{"formula": "amorphous In-Ga-Zn oxide (In:Ga:Zn = 3:1:2)", "case": "O atom (bonded to 2 Ga and 2 Zn; 3.57 Å from the defect) at an O vacancy holding two H (charge 0; as two H on metals; the missing O was bonded to 2 In, 1 Ga and 1 Zn; nearest metals In at 2.1 Å, In at 2.1 Å, Ga at 2.3 Å, Zn at 2.8 Å and Ga at 3.3 Å)", "xc": "LAK on r²SCAN geometries", "remark": "such values missed their lab check; a learned potential made the glass; includes a lasting rearrangement of the glass", "quadrupole coupling C_Q of ¹⁷O [MHz]": -3.44}
{"formula": "InAs (indium arsenide)", "case": "point defect Li_In, q = -2, without phonon-carrier scattering", "xc": "HSE06 (partly with r²SCAN force constants) + T-matrix and Boltzmann transport", "remark": "the same calculation in r2SCAN missed its lab check on dopants that give free carriers; the defect's scattering is probably a little low; the change in the bonds probably reaches beyond the atoms calculated", "threshold defect concentration (lowering the lattice thermal conductivity at 300 K by 10%) [cm⁻³]": 7.3e+18, "threshold defect concentration (lowering the lattice thermal conductivity at 300 K by 50%) [cm⁻³]": 1.1e+20}
{"formula": "exchange reaction YCl3(g) + AlH3(g) → YHCl2(g) + AlH2Cl(g)", "xc": "ωB97M-V//ωB97X-D3(BJ)", "remark": "not checked against measurements", "reaction enthalpy at 298 K [kJ/mol]": 65.0, "Gibbs energy of reaction at 100 °C and 1 bar [kJ/mol]": 54.6, "Gibbs energy of reaction at 200 °C and 1 bar [kJ/mol]": 51.3, "Gibbs energy of reaction at 300 °C and 1 bar [kJ/mol]": 47.9, "Gibbs energy of reaction at 400 °C and 1 bar [kJ/mol]": 44.3}
{"formula": "low-density a-InGaZnO4 (5.53 g/cm³) with interstitial O", "case": "charge 0, as a peroxide ion, with O bonded to Zn at 1.89 Å, In at 2.10 Å, and O bonded to Ga at 1.88 Å, Zn at 2.13 Å", "xc": "DFT (r2SCAN)", "remark": "a learned potential made the glass", "O-O bond length [Å]": 1.466, "highest harmonic wavenumber of the defect's atoms, with the host held [cm-1]": 929, "mean Bader charge of that O [e]": -0.70}
{"formula": "P42/nmc tetragonal HfO2 containing 6.25% titanium on the metal sites", "case": "epitaxial constraint: polar phase (001), biaxial strain -1%, orientation of lowest energy for this phase, 1 SQS, Hf30Ti2O64", "xc": "r²SCAN+rVV10", "remark": "not checked against measurements; the tetragonal cell is distorted, and is tetragonal only on average", "calculated band gap (counting any defect levels) [eV]": 3.7}
{"formula": "the gas-phase reaction Al(C2H5)2Cl → Al(C2H5) + CH3CH2Cl", "xc": "CCSD(T)//PBE0-D3(BJ)", "remark": "not checked against measurements", "reaction enthalpy at 298 K [kJ/mol]": 320.8}
{"formula": "the reaction BCl3* → BCl2* + Cl* on Mo(321) precovered with 23.4 B per nm²", "case": "1.11 nm² cell", "xc": "optB88-vdW//rev-vdW-DF2", "remark": "the same calculation in rev-vdW-DF2 missed its lab check on clean surfaces' barriers; the layer has a lower arrangement that the search missed; the saddle has no imaginary mode on a rigid slab; the surface itself rearranges; counts from the reactant's rearranged layer; the clean surface was searched harder than the layer", "energy of the transition state less that on the clean surface, both relative to the gas [eV]": 1.52}
{"formula": "amorphous In-Ga-Zn oxide (In:Ga:Zn = 1:1:4)", "case": "O atom (bonded to 1 In and 3 Zn; 3.14 Å from the defect) at an O vacancy holding one H (charge +1; as H on metal; the missing O was bonded to 1 In and 3 Zn; nearest metals Zn at 1.9 Å, Zn at 1.9 Å, Zn at 1.9 Å, In at 2.4 Å and Zn at 3.4 Å)", "xc": "LAK on r²SCAN geometries", "remark": "such values missed their lab check; a learned potential made the glass", "quadrupole coupling C_Q of ¹⁷O [MHz]": 1.95}
{"formula": "thermal ALD of TiAl on Al-terminated γ-TiAl(110) from Ti(N(CH3)2)2Cl2, then AlH(CH3)2", "case": "doses: 10 Pa for 2 s then 100 Pa for 10 s, with 5 s purges", "xc": "a mean-field microkinetic model on r²SCAN+rVV10//rev-vdW-DF2 (worse than guessing on published processes)", "remark": "this model missed its lab check; growth from the precursor alone may be false; the model has no sink for the precursor's carbon, so any that stays limits growth; some by-products' volatility is assumed; saturation is unsure, as dense layers rebuild the surface; the slab's lower magnetic state isn't used; the cycles deposit an excess of the co-reactant's metal, off the film's composition, with solid AlN favoured; the co-reactant alone keeps depositing its own metal", "net Al growth per cycle (400 °C) [atoms/nm²]": 580, "net Ti growth per cycle (400 °C) [atoms/nm²]": 0.29}
{"formula": "hexagonal SiC (silicon carbide)", "sg": "No. 186", "case": "Hf on Si's site at the quadruple Shockley stacking fault (4,4) on (0001), 4H polytype, Zhdanov stacking sequence running towards the silicon face, in the 0 charge state", "xc": "PBEsol on rescaled r²SCAN geometries (VASP)", "remark": "not checked against measurements", "segregation energy (on the site nearest the fault plane, negative if bound, from the bulk's cubic site) [eV]": 0.200, "segregation energy (on the lowest site near the fault, negative if bound, from the bulk's cubic site) [eV]": 0.010}
{"formula": "AlAs (aluminum arsenide)", "case": "H_i-H_i complex, lowest-energy structure taken separately for each charge", "xc": "DD-r²SCAN", "remark": "not checked against measurements", "relaxation volume (charge 0) [Å³]": 4.9, "slope of the formation energy with tensile biaxial strain in the (001) plane (charge 0, minimum over orientations) [meV/%]": -38, "slope of the formation energy with tensile biaxial strain in the (001) plane (charge 0, maximum over orientations) [meV/%]": -19, "slope of the formation energy with tensile strain under uniaxial stress along [110] (charge 0, minimum over orientations) [meV/%]": -18, "slope of the formation energy with tensile strain under uniaxial stress along [110] (charge 0, maximum over orientations) [meV/%]": -9}
{"formula": "the gas-phase ligand exchange SiH3N(CH3)2 + Zn(C2H5)2 → SiH2(CH2CH3)(N(CH3)2) + ZnH(C2H5)", "xc": "PW6B95-D3(BJ)//ωB97X-D3(BJ)", "remark": "not checked against measurements", "reaction enthalpy at 298 K [kJ/mol]": -28.9}
{"formula": "bare Cu(111)", "case": "Si atom (bonded to 3 H and N) of intact adsorbed trisilylamine, coverage 1.14 per nm²", "xc": "r²SCAN on r²SCAN+rVV10 geometries", "Bader charge of Si (ground state) [e]": 2.71, "Bader charge of Si (with the core hole, counting its charge) [e]": 1.92, "adsorbate's gain of Bader electrons with the core hole (which overstates the charge transfer)": 0.68}
{"formula": "Be-doped wurtzite ZnO with Be on 33.3% of cation sites", "case": "zero external stress, random alloy modelled by one Zn32Be16O48 SQS, no domain walls", "xc": "hybrid DFT (HSE06)", "remark": "not checked against measurements", "elastic constant C11 [GPa]": 249, "elastic constant C12 [GPa]": 120, "elastic constant C13 [GPa]": 105, "elastic constant C33 [GPa]": 251, "elastic constant C44 [GPa]": 58}
{"formula": "non-crystalline In–Ga–Zn oxide with [In]:[Ga]:[Zn] = 1:1:2", "case": "In atom (neighbours O at 2.08, 2.09, 2.23 and 2.37 Å; H at 1.73 Å; nearest metal Zn at 2.87 Å; 1.73 Å from the defect) at an O vacancy holding two H (charge 0; as two H on metals; the missing O was bonded to 1 In and 3 Zn; nearest metals Zn at 1.8 Å, In at 2.1 Å, Zn at 2.1 Å, Zn at 2.6 Å and Zn at 3.5 Å)", "xc": "r²SCAN ΔSCF", "remark": "not checked against measurements; a learned potential made the glass", "core-level In 3d binding-energy shift (relative to its element's mean in the defect-free film) [eV]": 0.14}
{"formula": "bixbyite indium oxide", "case": "Si_In-N_O complex, charge 0, C1 symmetry, local vibrational mode: the 3rd highest of 7 found about its light atoms", "xc": "DFT (r2SCAN)", "remark": "its lab check passed, but had no case like this; the structure may be metastable in r2SCAN", "isotope shift of the harmonic wavenumber (³⁰Si in place of ²⁸Si at the defect's Si) [cm-1]": -4.6, "isotope shift of the harmonic wavenumber (¹⁸O in place of ¹⁶O at a nearby O) [cm-1]": -5.3}
{"formula": "polar o-phase (Pca21) HfO2 (011) film with 8 layers of metal ions and vacuum on both sides", "case": "[001] polar axis, adsorbate-free, equilibrium in-plane lattice, areas and face polarity taken before relaxation", "xc": "HSE06 on r²SCAN+rVV10 geometries", "remark": "not checked against measurements; the film left that phase as it relaxed, and what it became depends on the search; the k-mesh can miss a band edge", "ionisation energy (polarization's positive face) [eV]": 7.58, "ionisation energy (polarization's negative face) [eV]": 7.58, "electron affinity (polarization's positive face) [eV]": 1.77, "electron affinity (polarization's negative face) [eV]": 1.77, "calculated band gap (counting any surface states) [eV]": 5.8}
{"formula": "SiO2 on the polar faces of 4H-SiC (model 2)", "case": "C atom (bonded to 4 Si at 1.88 to 1.90 Å; 6.4 Å into the 4H-SiC from the interface at the Si face (0001) of 4H-SiC) in a stack", "xc": "HSE06 ΔSCF", "remark": "atoms' shifts narrowly missed their lab check; one small model of the interface", "core-level C 1s binding-energy shift (relative to the mean line inside the 4H-SiC) [eV]": 0.00}
{"formula": "a-SiO2 after densification", "case": "one Xe atom, single-cell bottleneck in a ring containing 9 silicon and 9 oxygen atoms, center-to-nearest-atom distance 1.64 Å in the pristine glass, closest approach 2.68 Å between Xe and O", "xc": "r²SCAN+rVV10", "remark": "the glass is a bond-switching model", "length of the hop over the barrier [Å]": 6.3, "largest net move of an atom of the glass in the hop over the barrier [Å]": 0.8, "barrier of that single hop from its shallower side (at coarser settings) [eV]": 1.91, "barrier of that single hop from its deeper side (at coarser settings) [eV]": 3.63}
{"formula": "Si (silicon)", "case": "N_i-Ge_Si complex, charge 0, spin 1/2, about Cs symmetry, nucleus: Si with 1 N at 1.77 Å and 4 Si at 2.33 to 2.66 Å, 2.66 Å from the atom with the most spin", "xc": "PBEsol on HSE06 geometries", "net spin on the atom (in its Voronoi cell) [electrons]": 0.026}
{"formula": "Al-doped tetragonal (P42/nmc) Hf0.5Zr0.5O2 with Al on 12.5% of cation sites and compensating vacancies on 3.12% of O sites", "case": "epitaxial constraint: polar phase (111), biaxial strain 0%, orientation of lowest energy for this phase, 1 SQS, Hf14Zr14Al4O62", "xc": "HSE06 on r²SCAN+rVV10 geometries", "remark": "not checked against measurements; the tetragonal cell is distorted, and is tetragonal only on average", "calculated band gap (counting any defect levels) [eV]": 5.5}
{"formula": "Ge–Si bond cleavage in GeH2(SiH3)-SiH3 (SiGe cluster model) by OH⁻ and N(CH3)4⁺ in aqueous solution", "case": "1 M pre-complexed etchant, +3 explicit H2O, direct reaction, no adduct formed", "xc": "ωB97M-V/C-PCM//B3LYP-D4", "remark": "this method missed its lab check; ωB97M-V's barriers for Ge and SiGe are far above those from measured etch rates", "Gibbs energy barrier at 25 °C (largest rise from the reactants or any minimum reached first) [kJ/mol]": 107.3, "log10 of the Eyring rate per bond in s⁻¹ (25 °C, 1 mol/L of preassociated etchant)": -6.0}
{"formula": "Ge(100)-2×1 covered by OH and H (one each per dimer), same-side OH arrangement along the dimer row", "case": "reaction O-H* + SiMe3(NMe2) → O-SiMe3* + HNMe2 (first ligand exchange), 1.28 nm² surface cell", "xc": "ωB97M-V//r²SCAN+rVV10 with a CCSD(T) cluster correction", "remark": "r2SCAN+rVV10 missed its lab check on barriers", "activation barrier (from the adsorbed state) [eV]": 0.69, "transition-state energy (relative to the separated reactants) [eV]": -0.12, "reverse barrier (from the adsorbed products) [eV]": 1.19, "overall barrier (largest rise from any state to a later one, desorption included) [eV]": 0.69}
{"formula": "tetragonal (P42/nmc) Hf0.5Zr0.5O2 with Ba on 3.12% of the cation sites and compensating vacancies on 1.56% of the O sites", "case": "clamped to the polar phase's (001) plane at +1% biaxial strain, in its own lowest orientation, one quasi-random Zr16Hf15BaO63 cell", "xc": "r²SCAN+rVV10", "remark": "the tetragonal cell is distorted, and is tetragonal only on average", "effective coordination number of Ba": 8.2, "mean bond length of Ba [Å]": 2.634, "effective coordination number of Hf": 6.2, "mean bond length of Hf [Å]": 2.121, "effective coordination number of Zr": 6.4, "mean bond length of Zr [Å]": 2.149}